Calculated properties

crystal, symmetry, case, functional, remark, workfunction [eV], observed
HfS4V, P2/m, "2D form, 1 layer", PBE+D3(BJ), -, 5.84, -
rutile NiF2, P42/mnm, "(001) surface, 6.1 Å film", DFT-PBEsol, doubtful, 5.23, -
Heusler MnNi2Sn (110), Fm-3m, 8.4 Å film, RPBE, -, 4.02, -
S6Ta2W, -, 2D form, DFT-r2SCAN, -, 6.05, -
Ni2PtSi6 (11-20), P-3m1, 5.9 Å film, DFT-r2SCAN, -, 5.03, -
molybdenum phosphide (MoP), P-6m2, "(11-20) facet, 4.8 Å film", DFT-PBEsol, -, 4.79, -
Al6HfNb (010), C2/m, 9.7 Å film, DFT-r2SCAN, -, 4.32, -
rutile vanadium dioxide (100), -, 6.8 Å film, DFT-PBE, -, 5.58, VO2 (P21/c): work function = 4.81 eV
CdI2-type iron(II) bromide, P-3m1, "2D form, 1 layer", r2SCAN+rVV10, -, 5.23, -
C40 HfSn2 (0001), -, 5.1 Å film, DFT-r2SCAN, -, 3.85, -
orthorhombic palladium monogermanide (010), -, 7.1 Å film, DFT-r2SCAN, -, 4.55, -
MnP-type molybdenum monoarsenide (100), Pnma, 9.1 Å film, DFT-r2SCAN, -, 4.83, -